DFT results

Zn$_{3}$CaO$_{4}$ in Cm
functional: r²SCAN
highest longitudinal piezoelectric constant e: 1.24 C/m2
longitudinal piezoelectric d constant maximised over direction: 26.0 pC/N
max. piezo charge constant d (shear mode): 52.2 pC/N
magnitude of d$_{h}$: 1.3 pC/N
maximum longitudinal piezoelectric voltage coefficient: 206 mV m/N
maximum piezoelectric coupling k² for the thickness mode: 10.7 %

Sn$_{12}$EuNa$_{10}$ in I$\bar{4}$3m
functional: r2SCAN and PBEsol+U
static relative permittivity: 20.3